| Crystal | Space group | Theory | Theoretical min. direct gap [eV] |
|---|---|---|---|
| monoclinic Mg₂Al₃GaO₈ | Cm, #8 | PBEsol | 4.269 |